the HI adsorbate on ruthenium (0001) with ethylbenzene preadsorbed at an areal density of 1.3 nm⁻² (1.59 nm² cell, PhEt: ethylbenzene) was studied in rev-vdW-DF2, where its d_min(I–Ru), adsorbate I to surface Ru equals 2.73 Å and its I–H bond length in the adsorbate equals 1.79 Å.